First-principles data

hydroxylated α-cristobalite SiO2(101) (single silanols, 4.9 OH/nm²), band of the Si-O stretch of OH bonded to Si (mixed with the motion of the slab's own bonds; 2 modes per cell) at the reacting site before the step O-SiH2I* + H2O → O-SiH2(OH)* + HI (earlier: SiH2I2 binds at O-H and loses I as HI), cell area 1.6 nm² | rev-vdW-DF2 | bond length averaged over the stretching bonds: 1.640 angstrom